Calculated properties

Formula & Symmetry & System & Method & Remark & Result \\
\hline
calcium rhodium germanide CaRh$_{2}$Ge$_{2}$ & I4/mmm, no. 139 & orientation-averaged, single crystal, diffuse surface scattering (p = 0) & r²SCAN + a Boltzmann size-effect model & not checked against measurements; its bulk resistivity comes from a calculation that missed its lab check & square-wire resistivity at 295 K and 5 nm linewidth 52.1 μΩ cm; square-wire resistivity at 295 K and 10 nm linewidth 33.0 μΩ cm; square-wire resistivity at 295 K and 20 nm linewidth 23.3 μΩ cm; square-wire resistivity at 295 K and 50 nm linewidth 17.5 μΩ cm \\
Mg2Cu3Si & P63/mmc & (10-11) top surface, current along [-12-10], single crystal with fully diffuse surfaces & r²SCAN + a Boltzmann size-effect model & not checked against measurements; its bulk resistivity comes from a calculation that missed its lab check & square-wire resistivity at 295 K and 5 nm linewidth 33.9 μΩ cm; square-wire resistivity at 295 K and 10 nm linewidth 23.4 μΩ cm; square-wire resistivity at 295 K and 20 nm linewidth 17.4 μΩ cm \\